Th3P4-type Th<sub>3</sub>As<sub>4</sub> | DFT-LDA | rigidity modulus 60 GPa | Young's modulus (Y) 152 GPa
B3 O6 Sb1 (P2<sub>1</sub>3) | r2SCAN meta-GGA | volumetric mass density 1.04 g/cm^3 | decomposition energy ΔE<sub>d</sub> (compound minus competing phases) 61 meV atom⁻¹ | crystal binding energy relative to isolated atoms 6.04 eV atom⁻¹